Crystal & Symmetry & Theory & Remark & Formation energy [eV per atom] & experimental value \\
\hline
rhombohedral CoCrLa$_2$O$_6$ & R$\bar{3}$ & DFT (PBEsol) & doubtful & -2.59 & - \\
monoclinic ordered NbS$_{1.75}$Se$_{0.25}$ & Cm & DFT (r2SCAN) & doubtful: it includes the strain energy of another functional's geometry & -1.19 & - \\
hexagonal SnAgTi & P6$_3$/mmc & WC & doubtful: it includes the strain energy of another functional's geometry & -0.15 & - \\
Li2NiO2 & P-3m1 & hybrid DFT (HSE06) & - & -1.73 & - \\
rhombohedral GeSbSe$_3$ & R$\bar{3}$ & SevenNet-l3i5+D3(BJ) (machine-learned potential) & - & -0.25 & - \\
monoclinic Sn$_3$Ba$_2$O$_8$ & C2/m & DFT (r2SCAN) & - & -2.28 & - \\
trigonal SnK$_2$Cl$_6$ & P$\bar{3}$m1 & hybrid DFT (HSE06) & - & -1.55 & SnK2Cl6 (Fm-3m): formation enthalpy -1477 kJ/mol (298 K) \\
AgAu5Zn4 & C2/m & DFT (r2SCAN) & - & -0.16 & - \\
Pd2Si & P-62m & BEEF-vdW & - & -0.63 & formation enthalpy -240 kJ/mol (298 K) \\
orthorhombic Ga$_2$NiRh$_3$ & Cmmm & hybrid DFT (HSE06) & - & -0.75 & - \\
orthorhombic RhLa$_2$Ge & Amm2 & PET-OMat-S (machine-learned potential) & - & -0.79 & - \\
Ag2Cu2TiSe4 & I-42m & MS-PBEl & doubtful: it includes the strain energy of another functional's geometry & -0.43 & - \\